DFT results

Calculations on Cs2Mo3O10 (C2/c) with r2SCAN yield a stiffness coefficient c46 of -1.9 GPa.
Calculations on Cl1 Po1 Pr1 (P4/nmm) with r²SCAN+rVV10 shifted to the HSE06 gap (remark: 4f levels left out) yield a calculated E_onset − E_g of 0.30 eV, a direct absorption onset at α = 10 μm⁻¹ of 2.40 eV, a direct contribution to the absorption coefficient at 589 nm of 4.4 per μm and a limiting efficiency of a 0.5-micrometre-thick solar cell based on the direct absorption spectrum of 19.8 %.